Q: What does r2SCAN+rVV10 give for Ca3Sb2Te2S4 (R-3m, #166)?
A: The V/N is 26.2 Å³/atom.

Q: What does HSE06 give for Sr2Cd3O5 (R3m)?
A: The calculated bandgap is 2.03 eV.

Q: What does HSE06 give for rocksalt rubidium hydride (Fm-3m, #225)?
A: The enthalpy of formation is -0.18 eV/atom.
Experimentally, RbH (Fm-3m) has a formation enthalpy of -54.34 kJ/mol.

Q: What does r2SCAN give for Ca2TiSiO6 (P21/c, #14)?
A: The net magnetic moment μ is 0.00 μB per atom.

Q: What does r2SCAN give for NaYTl2 (P4/mmm, #123)?
A: The V/N is 26.5 Å³/atom.

Q: What does r2SCAN+rVV10 give for Bi4O7 (P-1, #2)?
A: The min. optical phonon freq. (Γ point) is 55 cm⁻¹, the highest zone-centre vibrational frequency including the LO shift is 657 cm⁻¹ and the mean polar phonon frequency is 97 cm⁻¹.

Task: estimate the r2SCAN+rVV10 result for Tl2HgSnTe4 (I-42m, #121).
Answer: lowest optical phonon frequency 24 cm⁻¹, highest zone-centre vibrational frequency including the LO shift 192 cm⁻¹ and ν(Tl) for oscillation in unison with its own images 39 cm⁻¹

Task: estimate the HSE06 result for CsRb2LuF6 (Fm-3m).
Answer: calculated bandgap 7.01 eV

Task: estimate the r2SCAN result for FeGeSe2 (Aem2, #39).
Answer: enthalpy of formation -0.27 eV/atom

Q: What does r2SCAN+U give for KBaCo2O4 (I-4, #82)?
A: The site magnetic moment (max.) is 2.79 μB, the volume magnetization μ0M is 0.10 T and the energy change from FM to the most stable non-FM ordering is -117 meV per magnetic atom.

Q: What does PBEsol give for PbNb2CF2 (P-3m1)?
A: The enthalpy of formation is -1.39 eV/atom.

Q: What does r2SCAN give for wurtzite MgSe (P63mc)?
A: The V/N is 26.3 Å³/atom.

Q: What does HSE06 give for cesium tetrahydroaluminate (F-43m, #216)?
A: The calculated direct gap Eg^dir is 5.75 eV.

Q: What does PBEsol give for zirconium oxysulfate (I-4m2, #119)?
A: The largest e33 over all crystal orientations is 1.32 C m⁻², the maximum longitudinal piezoelectric coefficient d33 is 10.4 pC/N, the maximum piezoelectric voltage constant g33 is 32.2 mV m/N, the largest shear component of the piezoelectric tensor dij is 18.5 pC/N, the hydrostatic piezoelectric charge coefficient is 0.0 pC/N and the maximum electromechanical coupling coefficient k_t² is 2.4 %.

Task: estimate the r2SCAN result for CaPdSi3 (I4mm, #107).
Answer: enthalpy of formation -0.52 eV/atom

Q: What does PBEsol give for CaPd2Ga2 (I4/mmm, #139)?
A: The V/N is 18.8 Å³/atom.